First-principles data

monoclinic SnCr5 in C2/m, double counting: fixed, bands: pbesol, kelvin: 600
functional: PBEsol+DMFT at 600 K with a fixed double counting
magnetic ions' share of the states at the poorer edge of the gap by DMFT, taken as 0 if there is no gap or a wide band sets it: 0.00 %

ZrVGe in P-62m
functional: r2SCAN
formation energy: -0.69 eV/atom

tetragonal Pd4MnH in P4/mmm
functional: r2SCAN
remark: the magnetic order is undecided
largest atomic moment: 4.30 μB
magnetisation: 0.00 T
size of the spin polarisation at Fermi level: 0.00 %
lead of parallel spins over the best other order: -1 meV per magnetic atom

orthorhombic MnCo3O4 in Pmn2_1
functional: derived from the RPA on the spins' coupling (on r²SCAN+U's orbitals)
lead of the best antiparallel order over parallel spins by the RPA: 89 meV per magnetic atom

tetragonal Co9Ge4B2 in I-42m
functional: r2SCAN
formation energy: -0.11 eV/atom

tetragonal Co4Mo3MgGe4 in I-42m
functional: r²SCAN+rVV10
formation energy: -0.19 eV/atom

Sr3Y2P4 in R3
functional: r2SCAN
density: 3.92 g/cm³
energy above competing phases: 133 meV/atom
cohesive energy: 4.42 eV/atom

CeThO4 in R-3m
functional: HSE06
theoretical band gap: 3.53 eV